First-principles data

Within RPBE, YAlN2 (C2) is found to have an electron effective mass of 0.68 m_e.
Within LDA, Cd6SeSTe4 (P3, #143) (-1.2% uniaxial deformation along [1-100]) (remark: doubtful: the gap is so narrow that the bands may be inverted) is found to have an electron effective mass of 0.05 m_e.
Within PBE, ScLuSi$_2$O$_7$ (C2, no. 5) is found to have an electron effective mass of 2.14 m_e.
LiHTa$_2$O$_6$ (R3, no. 146) was studied in AM05 (remark: doubtful), where its electron effective mass equals 1.43 m_e.
YNbO$_4$ (yttrium niobate) (P$\bar{4}$m2, no. 115) (at p = 12 GPa) was studied in PBEsol (remark: doubtful), where its electron effective mass equals 0.57 m_e.
BaPbSn$_2$O$_6$ (Imm2, no. 44) was studied in TASK, where its electron effective mass equals 0.39 m_e.
Within SCAN, CaPbHfTiO$_6$ (P$\bar{4}$2c, no. 112) (remark: doubtful) is found to have an electron effective mass of 1.37 m_e.
MgS (magnesium sulfide) (P6$_3$mc, no. 186) (under biaxial strain of +1% in the (0001) plane) was studied in PBEsol, where its electron effective mass equals 0.25 m_e.